Computed values

crystal & space group & system & theory & remark & gradient of formation energy against tensile biaxial strain, (001) plane, charge +1, p-type limit (E_F at VBM) [meV/%] & dE_f/dε (uniaxial stress ∥ [100], tensile ε > 0, q = +1, E_F = E_VBM) [meV/%] \\
\hline
monoclinic hafnia & P2_1/c, No. 14 & W dopant on a Hf site adjacent to a S dopant on an O site, in its lowest form at each charge & r²SCAN & the supercell may bias an open shell's anisotropy; not checked against measurements & -99 & 8 \\